{"formula": "GaGe2Ni7", "sg": "No. 139", "xc": "r²SCAN", "volume per atom [Å^3/atom]": 12.3}
{"formula": "Ir4YZn8", "sg": "No. 139", "xc": "r²SCAN", "average Y Bader charge [e]": 1.80, "average Ir Bader charge [e]": -1.07, "average Zn Bader charge [e]": 0.31}
{"formula": "Ba3CeNp2O9", "sg": "P-3m1", "xc": "HSE", "calculated E_gap [eV]": 2.31}
{"formula": "Ni2O14P4Si", "sg": "No. 15", "xc": "HSE", "maximum absolute site-projected moment within Ni spheres [Bohr magnetons]": 1.74}
{"formula": "AlH6KMg", "sg": "No. 149", "xc": "r²SCAN", "electron effective mass for density of states calculations [m_e]": 0.53, "conduction-band effective DOS at 300 K [cm⁻³]": 9.7e+18, "spacing of the two lowest CBs [eV]": 1.15, "m_h [m_e]": 3.2, "density of states effective mass of holes [m_e]": 5.4, "hole effective density of states (Nv) at 300 K [cm⁻³]": 3.2e+20}
{"formula": "As2CuMnSr", "sg": "No. 119", "xc": "r²SCAN", "position of the reflectivity dip [nm]": 720, "minimum reflectance of the dip [%]": 27}
{"formula": "Be2H8NaRb3", "sg": "No. 164", "xc": "HSE", "calculated E_gap [eV]": 5.47}
{"formula": "AuPd2", "sg": "No. 15", "xc": "r²SCAN", "formation energy from the elements [eV/atom]": -0.04}
{"formula": "Na2HfSnSe4", "sg": "P2/m", "xc": "r2SCAN+rVV10", "real part of the dielectric function at 633 nm": 12, "dielectric loss factor ε″ at 633 nm wavelength": 12}
{"formula": "AcCs3S8V2", "sg": "No. 164", "xc": "r2SCAN+rVV10", "electron effective mass for density of states calculations [m_e]": 3.2, "conduction-band effective DOS at 300 K [cm⁻³]": 1.4e+20, "spacing of the two lowest CBs [eV]": 0.00, "m_h [m_e]": 1.9, "density of states effective mass of holes [m_e]": 6.1, "hole effective density of states (Nv) at 300 K [cm⁻³]": 3.8e+20}
{"formula": "Ba2GeSbTe5", "sg": "No. 36", "xc": "r2SCAN+rVV10", "partial DOS of Te 5p states at E_F per eV and Te atom": 0.081}
{"formula": "Au2MgPd", "sg": "No. 119", "xc": "r²SCAN", "real part of the dielectric function at 633 nm": -8.4, "dielectric loss factor ε″ at 633 nm wavelength": 14}